{"formula": "ZrTi3O8", "sg": "Pm", "case": "+2.4% uniaxial strain along [010], other dimensions held", "xc": "PET-MAD-S 1.6 (machine-learned potential)", "energy relative to the unstrained structure [meV/atom]": 7.111, "uniaxial stress σ (positive in tension) [GPa]": 7.660}